DFT results

ωB97M-V//PBE0-D3(BJ) run on gaseous CoCl2(NH2Me) finished: spin-state splitting EBS-doublet − E_quartet = 70.9 kJ mol⁻¹
harmonic transition-state theory on rev-vdW-DF2 run on the reaction Ta(CH3)Cl2* → TaCl2* + CH3* on Si-terminated TaSi2(10-12) (remark: this method missed its lab check on barriers; the surface itself rearranges) finished: decadic logarithm of the forward rate coefficient in s⁻¹ at 200 °C = 6.6, decadic logarithm of the forward rate coefficient in s⁻¹ at 300 °C = 7.8, decadic logarithm of the forward rate coefficient in s⁻¹ at 400 °C = 8.6
r2SCAN+rVV10 run on clean Rh(111) surface, surface Rh atom (bonded to 9 Rh, and to Cl of the adsorbate; level with the adsorbate-free surface's top heavy atom; one of 3 alike) beside reacted SiCl2 (split into ClSi (on Rh) and Cl (on Rh)), adsorption density 1.01 nm⁻² (remark: other products may be lower) finished: d_min(Rh–Rh) = 2.63 Å, longest Rh–Rh bond length = 2.76 Å, rhodium–chlorine bond distance to the adsorbate = 2.42 Å
HSE06 on r2SCAN geometries run on amorphous InGaZnO₄ with a low mass density of 5.24 g cm⁻³, O atom (neighbours Zn at 1.91 Å (which has 3 O), In at 2.06 Å (4 O), In at 2.29 Å (6 O); 1.98 Å from the defect) with the most spin in its sphere at an O vacancy holding one H (charge 0; as H on metal; the missing O was bonded to 1 In and 2 Zn; nearest metals Zn at 1.8 Å, In at 1.9 Å, Zn at 2.1 Å, Zn at 2.5 Å and Zn at 3.2 Å) (remark: a learned potential made the glass; this form is never the stable one in HSE06) finished: local s spin magnetization inside the PAW sphere = 0.009 electrons, on-site p spin magnetisation within the PAW radius = 0.129 electrons
DD-PBE0 on r2SCAN geometries run on single interstitial Co atom in a-Si₂N₂O, in charge state +2, EF = (E_VBM + E_CBM)/2, averaged over the most favourable site per cell (remark: not checked against measurements; a learned potential made the glass; the guest binds to a flaw of the glass in some cells; the glass settled further in some cells) finished: solution energy referenced to the isolated Co atom = -1.07 eV
DFT-r2SCAN run on O diffusion along the Σ11 (113)[1-10] symmetric tilt grain boundary in fcc Cu (remark: this method missed its lab check) finished: energy of substitutional O relative to the lowest-energy O configuration there = 0.49 eV, relative energy of interstitial O, referenced to the most stable O state there = 0.00 eV
PBEsol on HSE06 geometries run on 4H-SiC, nearest-neighbor Cl_C–V_Si pair, 4H polytype, charge 0, spin 1/2, on the hexagonal site of C and the quasi-cubic site of Si, about C1 symmetry, nucleus: Si with 4 C at 1.84 to 1.90 Å, 1.84 Å from the atom with the most spin, the higher in isotropic coupling's size of 2 such finished: Voronoi atomic spin population ρ = 0.006 electrons
DFT-r2SCAN run on Ta (Im-3m), under a constant hydrostatic tension of 2 GPa, in tension along [111], other stresses relaxed, stress and strain counted from the hydrostatic state (remark: the structure may change to another form before the highest stress; past the first instability in r2SCAN) finished: dilatation at 20% applied strain in tension = 6.7 %, dilatation at 22.5% applied strain in tension = 8.0 %, dilatation at 25% applied strain in tension = 9.2 %, dilatation at 27.5% applied strain in tension = 10.3 %, dilatation at 30% applied strain in tension = 11.6 %, dilatation at 32.5% applied strain in tension = 12.8 %
DFT-r2SCAN run on (111) intrinsic stacking fault in a random fcc Ir₀.₇₅Rh₀.₂₅ alloy, unsegregated (remark: this method missed its lab check) finished: stacking-fault energy γSF = 387 mJ/m²
PBE0-D3(BJ)//ωB97X-D3(BJ) run on gas-phase ion-pair formation e⁻ + TaCl5(thf) → TaCl5⁻ + THF⁺ + e⁻, thf: tetrahydrofuran (remark: not checked against measurements) finished: thermodynamic threshold energy at 0 K = 7.61 eV
r2SCAN on r2SCAN+rVV10 geometries run on TiN(111), with a full layer of O in the places of the next N, and H on one O in three, surface O atom (bonded to 3 Ti, and to Al of the adsorbate; level with the adsorbate-free surface's top heavy atom) beside intact adsorbed AlMe3, coverage 1.08 per nm² (remark: an idealized termination) finished: ground-state QTAIM charge of O = -1.42 e, final-state Bader charge of O, including the core-hole charge = -0.90 e
DFT-HSE06 run on SiO2 on the polar faces of 4H-SiC, C atom (bonded to 1 C at 1.36 Å and 2 Si at 1.78 to 1.79 Å; bonded to the added C; 5.3 Å into the 4H-SiC from the interface at the C face (000-1) of 4H-SiC) at interstitial C (charge 0; spin moment 2 μB; 6.1 Å into the 4H-SiC from the interface at the C face (000-1) of 4H-SiC) in a stack (remark: one small model of the interface) finished: q_C (IAO, ground state) = -0.61 e